Simulation summary

* beta-Ga2O3 in C2/m, Zn on Ga's site, on the 4i site with 4 O neighbours at a mean 1.85 Å: r²SCAN with HSE06 band edges (remark: a further charge may be stable; this method missed its lab check) highest stable charge 0.00 e, lowest stable charge -1 e
* slab model of the monoclinic Hf0.5Zr0.5O2 (-101) surface (P21/c, free-standing, 6 cation layers), plane-by-plane Hf/Zr ordering, uncovered surfaces: r²SCAN+rVV10 (remark: not checked against measurements) surface energy (mean of both faces) 1.68 J/m², energy relative to the bulk monoclinic (P21/c) phase 613.5 meV per cation, magnitude of the difference between its faces' vacuum levels 0.00 eV
* gaseous PH(NHMe)2, name: bis(methylamino)phosphine: ωB97M-V//ωB97X-D3(BJ) N 2p share of the orbital emptied by vertical ionization 84 %, H 1s share of the orbital emptied by vertical ionization 11 %, root-mean-square radius of the orbital emptied by vertical ionization 1.9 Å
* wurtzite AlN in P63mc, Ge on Al's site next to a vacancy of Al, charge -2, atom: Ge with 4 N at 1.79 to 1.92 Å, part of the defect: r²SCAN Bader charge of Ge (ground state) 2.02 e
* Σ75 52.2° asymmetric (3 -4 0)/(2 -11 10) GB in fcc Cu with segregated F, lowest-energy configuration found, 4.17 solute atoms/nm²: r²SCAN (remark: the solute changed the boundary's structure) shortest F-Cu distance 2.01 Å, mean Bader charge of the F solute atoms -0.76 e, mean Voronoi volume of the F solute atoms 11.4 Å³
* isolated Ru atom on a suspended pristine InSe monolayer: r²SCAN+rVV10 (remark: not checked against measurements; may not be converged; a trap on the path costs more to leave; this method shows no barrier at that structure) barrier to pass through the sheet from where it lands -0.15 eV
* Zn on Ta's site in amorphous Ta50Si20N30, mean over sites: r²SCAN (remark: a learned potential made the glass) Bader charge of Zn 0.37 e, Bader volume of Zn 12.7 Å³, magnetic moment of Zn 0.0 μB, distance from Zn to its nearest atom 2.11 Å
* gas-phase reaction Al(N(CH3)2)(C2H5)2 → Al(N(CH3)2)(C2H5)(CH2) + CH3: r²SCAN+rVV10//PBE0-D3(BJ) (remark: not checked against measurements) reaction enthalpy at 298 K 308.3 kJ/mol
* subsurface interstitial H under the Si-terminated tetragonal MoSi2(112) surface, 1.2 H atoms/nm², most stable site up to 2.15 Å deep: rev-vdW-DF2 height of H above the clean surface's top atoms -2.72 Å, distance from H to the nearest Si 1.75 Å, distance from H to the nearest Mo 1.78 Å, Bader charge of H -0.53 e
* Σ43 (335)[1-10] symmetric tilt grain boundary in bcc Mo: r²SCAN radius of the largest interstitial hole, to the nearest nucleus 2.10 Å
* ZrCo2Si2 in No. 139: r²SCAN+SOC (remark: not checked against measurements) product ρλ of resistivity and mean free path (constant mean free path, along a) 16.9 ×10⁻¹⁶ Ω m², product ρλ of resistivity and mean free path (constant mean free path, along c) 8.73 ×10⁻¹⁶ Ω m², product ρλ of resistivity and mean free path (constant mean free path, averaged over directions) 12.9 ×10⁻¹⁶ Ω m²
* gas-phase dissociative electron attachment e⁻ + Pd(allyl)F → PdF + allyl⁻: r²SCAN-D4//ωB97X-D3(BJ) (remark: not checked against measurements) thermochemical threshold energy at 0 K 2.67 eV